Calculated properties

DFT-r2SCAN run on BaRuAs [P4/nmm] finished: c-axis resistivity–mean free path product = 46.39 10⁻¹⁶ Ω m²
DFT-r2SCAN run on Cd2PtAg [P4/mmm], on the lattice of Mg2PtAg finished: c-axis resistivity–mean free path product = 9.471 10⁻¹⁶ Ω m²
DFT-r2SCAN run on Y2ZrAg3 [P-3m1], on the lattice of Y2ZrRh3 finished: c-axis resistivity–mean free path product = 10.82 10⁻¹⁶ Ω m²
DFT-r2SCAN run on Hf4AlP [I422] finished: c-axis resistivity–mean free path product = 17.77 10⁻¹⁶ Ω m²
DFT-PBEsol run on ZnAu [R-3m], 2 + 2 superlattice finished: c-axis resistivity–mean free path product = 12.44 10⁻¹⁶ Ω m²
DFT-PBEsol run on Ru5Ir [P-62m] finished: c-axis resistivity–mean free path product = 4.533 10⁻¹⁶ Ω m², Voigt-Reuss-Hill Poisson ratio ν_VRH = 0.246, isotropic aggregate V_P = 6.712 km s⁻¹, v_t (polycrystal) = 3.897 km s⁻¹, Debye temperature from elastic constants = 541.6 K
DFT-r2SCAN run on La2Zn2I [P-6m2] finished: c-axis resistivity–mean free path product = 15.98 10⁻¹⁶ Ω m²
DFT-PBEsol run on BaNiIn [P-6m2] finished: c-axis resistivity–mean free path product = 18.11 10⁻¹⁶ Ω m²